non-crystalline SiO2 with 4.1 surface OH groups per square nanometer, reaction C4H12NSi* + H2 → C4H13NSi + H* at a full inhibitor layer of bis(dimethylamino)dimethylsilane (bound by SiMe2(NMe2)2 + H* → SiC4H12N* + C2H7N; 2.1 per nm²), 1.45 nm² periodic slab, gas held at 10 Pa
functional: transition-state theory on HSE06-D3(BJ)//r²SCAN+rVV10
remark: r2SCAN+rVV10 missed its lab check on layers' densities and losses; one patch of a glass that a learned potential made; the loss may only thin the layer; the slab has a lower form
log10 of net reaction events per site per second at 150 °C, disregarding competing reactions: -27.7
log10 of net reaction events per site per second at 250 °C, disregarding competing reactions: -21.9
log10 of net reaction events per site per second at 350 °C, disregarding competing reactions: -17.9
log10 of net reaction events per site per second at 450 °C, disregarding competing reactions: -15.0

bare Ru(0001), reaction Ru(chd)(CO)3 → Ru(chd)(CO)3* (between the inhibitors; Ru(chd)(CO)3 = tricarbonyl(1,3-cyclohexadiene)ruthenium) at a full inhibitor layer of bis(dimethylamino)dimethylsilane (bound by SiMe2(NMe2)2 → SiC6H17N2* + ½ H2; 1.9 per nm²), 1.57 nm² cell, gas at 10 Pa
functional: transition-state theory on optB88-vdW//r²SCAN+rVV10
remark: not checked against measurements; from a constrained structure, not a true saddle; the inhibitors move aside, over an unknown barrier; the top may be a constrained point on the way into the layer; with estimated vibrations
log10 of net reaction events per site per second at 150 °C, disregarding competing reactions: -5.6
log10 of net reaction events per site per second at 250 °C, disregarding competing reactions: -4.9
log10 of net reaction events per site per second at 350 °C, disregarding competing reactions: -4.6

a-Si3N4 with 4.3 NH2/nm² and 4.3 NH/nm², reaction Ru(dmbd)(CO)3 → Ru(dmbd)(CO)2* + CO (Ru(dmbd)(CO)3 = tricarbonyl(2,3-dimethylbutadiene)ruthenium) at a full inhibitor layer of butanal (bound by butanal → C4H8O*; 0.9 per nm²), 1.16 nm² periodic slab, gas held at 10 Pa
functional: transition-state theory on HSE06-D3(BJ)//r²SCAN+rVV10
remark: not checked against measurements; a spectator ligand has slipped on or left its metal; from a constrained structure, not a true saddle; its edge-sharing tetrahedra may be unusually reactive; one patch of a glass that a learned potential made; the constraint may raise the top; the slab has a lower form; the true top may be higher; with estimated vibrations
log10 of net reaction events per site per second at 150 °C, disregarding competing reactions: -13.1
log10 of net reaction events per site per second at 250 °C, disregarding competing reactions: -10.6
log10 of net reaction events per site per second at 350 °C, disregarding competing reactions: -9.0

bare W(110), reaction Hf(NMe2)4 → Hf(NMe2)3* + NMe2* (Hf(NMe2)4 = tetrakis(dimethylamido)hafnium) at a full inhibitor layer of 2,2,6,6-tetramethyl-3,5-heptanedione (enol) (bound by Hthd → C11H19O2* + ½ H2; 1.3 per nm²), 1.48 nm² cell, gas at 10 Pa
functional: transition-state theory on r²SCAN+rVV10
remark: not checked against measurements; the product can fall back, so it assumes a further step that takes 1 s; with estimated vibrations
log10 of net reaction events per site per second at 150 °C, disregarding competing reactions: -19.5
log10 of net reaction events per site per second at 250 °C, disregarding competing reactions: -19.6
log10 of net reaction events per site per second at 350 °C, disregarding competing reactions: -19.6

non-crystalline Al2O3 with 7.2 surface OH groups per square nanometer, reaction C6H6N* + H2 → aniline + H* at a full inhibitor layer of aniline (bound by aniline + OH* → C6H6N* + H2O; 4.5 per nm²), 1.11 nm² periodic slab, gas held at 10 Pa
functional: transition-state theory on HSE06-D3(BJ)//r²SCAN+rVV10
remark: r2SCAN+rVV10 missed its lab check on layers' densities and losses; one patch of a glass that a learned potential made; the loss may only thin the layer; the slab has a lower form
log10 of net reaction events per site per second at 150 °C, disregarding competing reactions: -18.0
log10 of net reaction events per site per second at 250 °C, disregarding competing reactions: -14.0
log10 of net reaction events per site per second at 350 °C, disregarding competing reactions: -11.3
log10 of net reaction events per site per second at 450 °C, disregarding competing reactions: -9.4

non-crystalline HfO2 with 6.7 surface OH groups per square nanometer, reaction O-H* + HfCl4 → O-HfCl3* + HCl at a full inhibitor layer of butanethiol (bound by BuSH + OH* → C4H9S* + H2O; 3.3 per nm²), less one molecule per cell,, 1.19 nm² periodic slab, gas held at 10 Pa
functional: transition-state theory on ωB97M-V//r²SCAN+rVV10
remark: not checked against measurements; an unconfirmed saddle; one patch of a glass that a learned potential made; the separated products may be too high; with estimated vibrations
log10 of net reaction events per site per second at 150 °C, disregarding competing reactions: 2.4
log10 of net reaction events per site per second at 250 °C, disregarding competing reactions: 3.9
log10 of net reaction events per site per second at 350 °C, disregarding competing reactions: 4.1

(110) face of silicon in which every outermost atom carries one hydrogen atom, reaction Si-H* + BCl3 → Si-BCl2* + HCl, 1.25 nm² periodic slab, gas held at 10 Pa
functional: transition-state theory on r²SCAN+rVV10
remark: this method missed its lab check on sticking probabilities; with estimated vibrations
log10 of net reaction events per site per second at 150 °C, disregarding competing reactions: -19.8
log10 of net reaction events per site per second at 250 °C, disregarding competing reactions: -16.0
log10 of net reaction events per site per second at 350 °C, disregarding competing reactions: -13.3
log10 of net reaction events per site per second at 450 °C, disregarding competing reactions: -11.4